Calculated properties

HSE06 ΔSCF predicts that an O atom (bonded to 2 Si at 1.62 to 1.68 Å with an angle of 161°; 3.4 Å from the defect's centre; 1.8 Å into the amorphous SiO2 from the interface) at a Ge dangling bond (backed by two Ge and one Si) (charge -1; 0.1 Å into the Si0.25Ge0.75 from the interface) in a stack of unstrained Si0.25Ge0.75(001) with an overlayer of SiO2 (remark: atoms' shifts narrowly missed their lab check; one small model of the interface; the alloy is an ordered stand-in) has a change in the same atom's O 1s binding energy on introducing the defect of -0.76 eV.